DFT results

[r2SCAN+rVV10] substrate-free HfO2 film with a thickness of 2 cation layers, cut parallel to the (111) plane of the polar Pca21 crystal, polar axis c, with 4 H2O taken up on each face per 45 Å² cell (remark: not checked against measurements; includes the effect of the field from its faces' net charge): slab energy in excess of the bulk crystal and free H2O at 0 K, divided by the total area of both surfaces = -0.266 J/m2, energy measured from the monoclinic (P21/c) bulk and a reservoir of free H2O at 0 K = -141.6 meV per cation
[LDA on r2SCAN+rVV10 geometries] (111)-cut slab of cubic ZrO2 (P-43m) with 5 cationic layers and vacuum on both sides, at -6% biaxial strain, bare, held to its symmetry (remark: not checked against measurements; includes the effect of the field from its faces' net charge; keeps its phase only while its symmetry is held): surface excess energy per unit area, averaged over both sides and referenced to the equally strained crystal = 0.829 J/m2, total energy minus that of the strain-free bulk P21/c structure = 415.1 meV per cation
[r2SCAN+rVV10] substrate-free Hf0.5Zr0.5O2 film with a thickness of 6 cation layers, cut parallel to the (001) plane of the polar Pca21 crystal, polar axis c, Hf and Zr in alternate planes, at +3% biaxial strain, with 1 × (OH⁻ added on the positive face and H⁺ added on the negative face) per 28 Å² cell (remark: not checked against measurements; includes the effect of the field from its faces' net charge): excess energy per surface area (mean of both faces, relative to the equally strained crystal and free H2O at 0 K) = 1.415 J/m², energy relative to the bulk monoclinic (P21/c) phase without strain and free H2O at 0 K = 533.2 meV per cation